DFT results

formula & space group & system & method & surface energy referenced to the bulk and molecular H$_2$ [J m⁻²] \\
\hline
diamond-cubic germanium & Fd$\bar{3}$m, #227 & (311) facet, H-passivated thin film, t = 7.0 Å & PET-OMat-S (machine-learned potential) & 0.386 \\